* tetragonal Al3Co2Cu in I4/mmm: LDA density of states within about 0.4 eV of the Fermi level 0.511 states/eV per atom
* tetragonal VTiO4 in I41md, uniaxially strained by -1% along [100]: PBEsol density of states within about 0.4 eV of the Fermi level 0.331 states/eV per atom, spin polarisation near the Fermi level 80.33 %, largest spin moment on one atom 0.979 μB, energy relative to the unstrained cell 1.292 meV/atom, uniaxial stress, positive in tension -3.874 GPa
* Mo3GaC2 in P63/mmc, on the lattice of Nb3GaC2: LDA density of states within about 0.4 eV of the Fermi level 0.718 states/eV per atom
* C14 TiCr2 in P63/mmc: r2SCAN+rVV10 density of states within about 0.4 eV of the Fermi level 0.664 states/eV per atom
* Zr2PtNiSi4 in Cmc21, +0.75% biaxial strain in the (001) plane: PBEsol density of states within about 0.4 eV of the Fermi level 0.490 states/eV per atom, energy relative to the unstrained cell 1.355 meV/atom, mean in-plane stress, positive in tension 1.787 GPa
* monoclinic Y3MgLi2S6 in C2/m: HSEsol density of states within about 0.4 eV of the Fermi level 0.205 states/eV per atom
* C20H20F6O4PS12 in P-1, +1.5% uniaxial strain along [010]: optB86b-vdW density of states within about 0.4 eV of the Fermi level 0.069 states/eV per atom
* trigonal VW2S4Se2 in P3m1, ISPIN = 1: LDA density of states within about 0.4 eV of the Fermi level 0.287 states/eV per atom